{"formula": "scandium diboride (10-11) covered by zirconium diboride (10-11), coincidence cell 2", "xc": "r2SCAN+rVV10", "interface separation energy [J m⁻²]": 2.80, "minimum interfacial distance [Å]": 1.80, "contact potential difference [eV]": 0.344}
{"formula": "copper(100) covered by trinickel boride (011), coincidence cell 2", "xc": "r2SCAN+rVV10", "interface separation energy [J m⁻²]": 3.70, "minimum interfacial distance [Å]": 2.20, "contact potential difference [eV]": 0.396}
{"formula": "zinc selenide (110) covered by InGaSb2(100) [zincblende (110)]", "xc": "r2SCAN+rVV10", "interface separation energy [J m⁻²]": 0.367, "minimum interfacial distance [Å]": 2.58, "interface dipole potential step ΔV [eV]": -0.325}
{"formula": "ε-GaSe(0001) covered by ruthenium aluminide (111)", "xc": "r2SCAN+rVV10", "remark": "this method failed a lab check: work of separation", "interface separation energy [J m⁻²]": 0.972}
{"formula": "InGaP2(112) [zincblende (110)] covered by HfPdSn(110)", "xc": "r2SCAN+rVV10", "interface separation energy [J m⁻²]": 2.03, "minimum interfacial distance [Å]": 2.47, "interface dipole potential step ΔV [eV]": -0.376}
{"formula": "Sr2Sn(100) covered by NbIr(101)", "xc": "r2SCAN+rVV10", "remark": "this method failed a lab check: work of separation", "interface separation energy [J m⁻²]": 1.70}
{"formula": "ruthenium diphosphide (101) covered by CZTSe(100)", "xc": "r2SCAN+rVV10", "interface separation energy [J m⁻²]": 1.55, "minimum interfacial distance [Å]": 2.27, "interface dipole potential step ΔV [eV]": -0.329}
{"formula": "tungsten diselenide (0001) covered by barium magnesium tungstate (111)", "xc": "r2SCAN+rVV10", "interface separation energy [J m⁻²]": 0.447, "minimum interfacial distance [Å]": 3.03, "interface dipole potential step ΔV [eV]": -0.295}